Computed values

formula; symmetry; system; functional; remark; surface energy [J/m2]; measured
FeNi; R-3m, No. 166; (11-20) face, t_film = 3.7 Å; PET-OMat-S (machine-learned potential); -; 2.30; -
ordered Mg0.2Zn0.8O; C2/m, No. 12; (100) face, t_film = 4.3 Å; PBEsol; -; 1.97; -
CoYO3; R-3c, No. 167; (11-20) face, t_film = 8.0 Å; PBEsol; -; 1.34; -
Cu; Fm-3m; (111) surface, 16.4 Å film; PW91; doubtful: it includes the strain energy of another functional's geometry; 1.26; Cu (Fm-3m): mean surface energy = 1.65 J/m² (solid-vapor)
ordered Sr0.5Ca0.5; P4/mmm, No. 123; (110) face, t_film = 8.6 Å; PBE; -; 0.39; -
RuYMg; Cmcm, No. 63; (010) face, t_film = 4.5 Å; PBEsol; -; 1.44; -
BiSc2O4Br; P4/mmm, No. 123; (101) face, t_film = 7.2 Å; PBE; -; 0.49; -
Al3SbAs2; P3m1, No. 156; (11-20) face, t_film = 6.3 Å; PET-MAD-S 1.6 (machine-learned potential); -; 0.75; -
Cr; Im-3m, No. 229; (111) face, t_film = 6.5 Å; AM05; doubtful: it includes the strain energy of another functional's geometry; 4.13; Cr (bcc, Im-3m): mean surface energy = 2.2 J/m²
Si2CGe; P3m1, No. 156; (11-20) face, t_film = 8.5 Å; PBE; doubtful: it includes the strain energy of another functional's geometry; 0.13; -
SnLa3; Pm-3m, No. 221; (111) face, t_film = 8.7 Å; PET-OMat-S (machine-learned potential); -; 0.67; -
γ-TiCu; P4/nmm; (001) surface, 17.8 Å film; PBEsol; doubtful: it includes the strain energy of another functional's geometry; 2.73; -
Al2CuIr; P4/mmm, No. 123; (110) face, t_film = 6.3 Å; PET-OMAD-S (machine-learned potential); -; 1.50; -
xenotime-type ScAsO4; -; (110) face, t_film = 4.8 Å; MACE-MPA-0 (machine-learned potential); -; 0.70; -
In2SrP2; P63/mmc, No. 194; (11-20) face, t_film = 4.1 Å; PBEsol; -; 0.66; -
ZnCd3MgTe5; R3m, No. 160; (11-20) face, t_film = 6.8 Å; LAK; doubtful: it includes the strain energy of another functional's geometry; 0.31; -
ordered W0.5Mo0.5C; P-3m1, No. 164; (10-10) face, t_film = 7.6 Å; PET-OMat-S (machine-learned potential); -; 2.22; -
MoSi3C4; P3m1, No. 156; (11-20) face, t_film = 6.2 Å; MACE-MPA-0 (machine-learned potential); -; 2.35; -
C49 HfSi2; Cmcm, No. 63; (001) face, t_film = 3.7 Å; PET-MAD-S 1.6 (machine-learned potential); -; 1.67; -
rock-salt TaC; -; (110) face, t_film = 11.1 Å; PBEsol; doubtful: it includes the strain energy of another functional's geometry; 3.60; TaC (phase not stated): mean surface energy = 1.29 J/m² (1373 K)
YB12; Fm-3m; (001) surface, 11.2 Å film; LDA; doubtful: it includes the strain energy of another functional's geometry; 3.99; -
tetragonal ZrOS; -; (100) face, t_film = 10.7 Å; PBEsol; -; 1.01; -
Al2NiCo; P4/mmm, No. 123; (110) face, t_film = 8.0 Å; WC; doubtful: it includes the strain energy of another functional's geometry; 2.01; -
MoN; P63/mmc, No. 194; (11-20) face, t_film = 7.1 Å; SevenNet-l3i5 (machine-learned potential); -; 2.14; -